With Tersoff (force field), we obtain for SiGe (Pmma) (+4.5% isotropic strain within the (010) plane) a volume of 22.7 Å³ per atom.

With DFT-r2SCAN, we obtain for CaCuPtSi2 (I-4m2) (+2.4% isotropic strain within the (001) plane) a volume of 17.2 Å³ per atom.

Calculations on Cd3In2GaP3Se3 (Cm) (at 3 GPa) with DFT-HSE06 yield a volume of 25.0 Å³ per atom.

With DFT-PBEsol, we obtain for Cs4TlI3Cl2 (P1) a volume of 47.8 Å³ per atom.